Calculated properties

1. MgZn4SSe4 in R3m: WC (remark: doubtful: it includes the strain energy of another functional's geometry) heat of formation -0.76 eV per atom
2. Mn6Te5S in R3, -0.8% uniaxial strain along [11-20]: LDA magnetic moment 0.00 μB per atom
3. NbPd12Sb2Zr in No. 139, uniaxial [100] strain of -0.8%: r²SCAN density of electronic states g(E) within roughly 0.4 eV on either side of the Fermi level 0.464 states/eV per atom, E(ε) − E(0) 0.372 meV/atom, uniaxial tensile stress (negative in compression) -0.908 GPa
4. LuAlB2O6 in R-3: HSE volume per atom 9.5 Å³/atom